Calculated properties

MGGAC gives the (101) face of Mn2NiAl3 intermetallic (P4/mmm) (8.0-Å-thick slab) a magnetic moment per atom of 1.1 μ_B/atom.